| crystal | space group | case | method | remark | core-level Si 2p binding-energy shift (relative to the perfect crystal) [eV] |
|---|---|---|---|---|---|
| beta-Si3N4 | P63/m | interstitial Rh, charge -3, atom: Si with 4 N at 1.82 to 1.93 Å and 1 Rh at 2.38 Å, 2.4 Å from the defect | PBEsol ΔSCF on r²SCAN geometries | such values missed their lab check; metastable, as the same atoms form a lower defect; the frozen core may make Si's shifts 10 to 20% too large | -2.26 |